First-principles data

compound; system; functional; force pulling the AlH fragment back toward the surface at 10.19 fs [eV/Å]; force pulling the AlH fragment back toward the surface at 21.2 fs [eV/Å]; force pulling the AlH fragment back toward the surface at 33.24 fs [eV/Å]; force pulling the AlH fragment back toward the surface at 46.35 fs [eV/Å]; force pulling the AlH fragment back toward the surface at 61.75 fs [eV/Å]; force pulling the AlH fragment back toward the surface at 85.95 fs [eV/Å]
H/Al(111) at a coverage of 3.6 atoms/nm²; recoil ejection of AlH from the surface, kick along the outward normal to the group AlH as a whole, which has 6 Al-Al bonds to the surface and whose Al lies 1.61 Å below the highest atom, 0.83 nm² cell at 0 K, one trajectory after a recoil of 3.645 eV; r2SCAN molecular dynamics; 0.38; 1.12; 1.69; 1.64; 1.18; 0.58